Simulation summary

B2 AgSc (space group Pm-3m) by DFT (r2SCAN) -> mean on-site force constant Φii of Sc 82 N/m, mean on-site force constant Φii of Ag 44 N/m
Bi2ErO4I (space group P4/mmm) by DFT (r2SCAN) -> vibrational free energy at 50 K 45 meV atom⁻¹, vibrational free energy at 100 K 41 meV atom⁻¹, vibrational free energy at 200 K 24 meV atom⁻¹, vibrational free energy at 298 K -2 meV atom⁻¹, vibrational free energy at 600 K -122 meV atom⁻¹, vibrational free energy at 1000 K -338 meV atom⁻¹